Calculated properties

| compound | case | method | remark | segregation energy from the film's middle (negative if favorable) [eV per Sr] |
|---|---|---|---|---|
| slab model of the orthorhombic Pca21 Hf₀.₅Zr₀.₅O₂ (001) surface (free-standing, 6 cation layers) | polar axis c, Hf and Zr in alternate planes, 1×2 cell, with 2 × (OH⁻ added on the positive face and H⁺ added on the negative face), doped with 1 Sr for Hf and 1 O vacancy per 53 Å² cell, dopants in the outermost cation layer at the polarization's positive face | PBEsol on r2SCAN+rVV10 geometries | the same calculation in r2SCAN+rVV10 missed its lab check; includes a lasting rearrangement of the host; the doped film is only metastable with the dopants in the middle | -1.177 |